HfVO4 (P2/c)
functional: r²SCAN+U
formation energy relative to the convex hull: 13 meV atom⁻¹
density ρ: 7.90 g/cm³
SOC-corrected formation energy: -3.166 eV per atom

BiAl2Se4 (P4/nnc)
functional: r²SCAN+rVV10
formation energy relative to the convex hull: 0.0 meV atom⁻¹
cohesion energy: 3.83 eV per atom
density ρ: 5.09 g/cm³
SOC-corrected formation energy: -0.827 eV per atom

In2SiO5 (Pnnm)
functional: r²SCAN
formation energy relative to the convex hull: 71 meV atom⁻¹
cohesion energy: 5.19 eV per atom
density ρ: 4.90 g/cm³

SrLa4ON4 (I4/m)
functional: r²SCAN
formation energy relative to the convex hull: 20 meV atom⁻¹
cohesion energy: 5.75 eV per atom
density ρ: 6.43 g/cm³

TbCrTeO6 (P-31c)
functional: r²SCAN+U
remark: 4f levels left out
formation energy relative to the convex hull: 0.0 meV atom⁻¹
density ρ: 6.48 g/cm³
total magnetic moment without the 4f contribution: 0.00 μB per formula unit
SOC-corrected formation energy: -2.404 eV per atom

pseudobrookite CoTi2O5
functional: r²SCAN+U
formation energy relative to the convex hull: 0.0 meV atom⁻¹
density ρ: 4.24 g/cm³

Li2Ba2ThSe5 (C2/m)
functional: r²SCAN+rVV10
formation energy relative to the convex hull: 0.0 meV atom⁻¹
cohesion energy: 4.79 eV per atom
density ρ: 5.49 g/cm³
SOC-corrected formation energy: -2.030 eV per atom

CaSn2S3 (P-3m1)
functional: r²SCAN
formation energy relative to the convex hull: 101 meV atom⁻¹
cohesion energy: 3.96 eV per atom
density ρ: 4.23 g/cm³
SOC-corrected formation energy: -1.035 eV per atom

Sr4ScMoO8 (P2/m)
functional: r²SCAN+U
formation energy relative to the convex hull: 7 meV atom⁻¹
density ρ: 5.09 g/cm³

ScGaO3 (P6_3/mmc)
functional: r²SCAN
formation energy relative to the convex hull: 14 meV atom⁻¹
cohesion energy: 6.04 eV per atom
density ρ: 4.91 g/cm³

Mg3As2 (Ia-3)
functional: r²SCAN
formation energy relative to the convex hull: 0.0 meV atom⁻¹
cohesion energy: 2.97 eV per atom
density ρ: 3.13 g/cm³
expt.: density = 3.148 g/cm³ (cubic, 298 K)

Li2BeCl4 (Pnma)
functional: r²SCAN
formation energy relative to the convex hull: 0.0 meV atom⁻¹
cohesion energy: 3.64 eV per atom
density ρ: 2.07 g/cm³